Sb-doped NiSi(101)/Si(111) interface (Sb on Si site) (1.95×10¹⁴ cm⁻²) was studied in HSE06 hybrid DFT (remark: an idealized interface; the same calculation in r2SCAN failed its lab check), where its Schottky barrier height for electrons equals 0.59 eV and its Φ_Bp equals 0.57 eV.
Within r2SCAN+rVV10 with HSE06 band edges, I4/mmm TiAl3(112) on P3121 AlPO4(10-10) (remark: this method failed a lab check: a barrier's change between two metals on one substrate) is found to have an electron barrier height of 1.22 eV and a hole barrier height of 6.62 eV.
the interface between NiAl(110) and Si-ended RuSi(111) (caesium chloride type) was studied in r2SCAN+rVV10, where its interfacial work of separation equals 2.78 J m-2, its work of adhesion (limited to the metal's work of cohesion) equals 2.78 J m-2, its angle of contact equals 67 degrees and its interlayer distance at the interface equals 1.70 Å.
Sb in place of Si at the interface of C54-TiSi2(311) on Si(111) (1.3×10¹⁴ per cm²) was studied in HSE06 hybrid DFT (remark: an idealized interface; the same calculation in r2SCAN failed its lab check), where its Schottky barrier height for electrons equals 0.28 eV and its Φ_Bp equals 0.87 eV.
F-43m AlSb(110) on P2/c InNbO4(110) was studied in r2SCAN+rVV10 with HSE06 band edges, where its valence band step from InNbO4 to AlSb equals 3.41 eV and its conduction band step from InNbO4 to AlSb equals 0.10 eV.
Within r2SCAN with HSE06 band edges, largely disordered VZr on an amorphous ZrO2 substrate, with 4.5 O/nm² at the interface (remark: a learned potential made the glass; doubtful) is found to have a hole barrier height of 4.358 eV.
Within r2SCAN meta-GGA, crystalline Ti3Ir on amorphous HfO2 with 2 O/nm² between them (remark: a learned potential made the glass) is found to have a work function of the metal surface exposed by separating the interface of 3.946 eV and a work of separation with slabs frozen at the interface geometry of 4.459 J m-2.
a ScSb(100) [Fm-3m]/NdSe2(100) [P2_1/c] stack was studied in r2SCAN+rVV10 with HSE06 band edges (remark: this method failed a lab check: a barrier's change between two metals on one substrate; 4f levels left out), where its electron barrier height equals -0.09 eV and its hole barrier height equals 0.53 eV.
Sb3Mn on an amorphous ZrO2 substrate was studied in r2SCAN with HSE06 band edges (remark: a learned potential made the glass; doubtful), where its hole barrier height equals 3.461 eV.
Within r2SCAN+rVV10, CuAl(001) [C2/m] deposited on In4Se3(010) [Pnnm] (remark: this method failed a lab check: work of separation) is found to have an interfacial work of separation of 1.17 J m-2.
IrSi(010) [Pnma] deposited on NdPt2(111) [Fd-3m] was studied in r2SCAN+rVV10, where its interfacial work of separation equals 3.46 J m-2, its shortest film–substrate distance equals 2.30 Å and its Φ(IrSi) − Φ(NdPt2) equals 0.97 eV.
Ru7B3(10-10) [P6_3mc] deposited on GeSe(100) [Pnma] was studied in r2SCAN+rVV10, where its shortest film–substrate distance equals 2.37 Å and its interfacial dipole energy equals 0.72 eV.
Within r2SCAN+rVV10, TiO2(100) [P4_2/mnm] (distorted by relaxation) deposited on TiC(100) [Fm-3m] (remark: it rests on a soft mode; an idealized interface; this method failed its lab check) is found to have a relaxed-ion inverse interface capacitance of 0.4 m²/F and a relaxed-ion equivalent oxide thickness change ΔEOT of 0.1 Å.
Within r2SCAN+rVV10, NbTe4(111) [P4/mcc] deposited on YIr2(111) [Fd-3m] is found to have an interfacial work of separation of 2.46 J m-2, a shortest film–substrate distance of 2.52 Å and a Φ(NbTe4) − Φ(YIr2) of 0.58 eV.
Ni2B on α-Ga2O3(0001) was studied in r2SCAN meta-GGA, where its interfacial energy σ equals 1.99 J m-2.
Ta2AlC(0001) [P6_3/mmc] deposited on YIr2(111) [Fd-3m] was studied in r2SCAN+rVV10, where its interfacial work of separation equals 4.64 J m-2, its shortest film–substrate distance equals 2.63 Å and its Φ(Ta2AlC) − Φ(YIr2) equals 1.63 eV.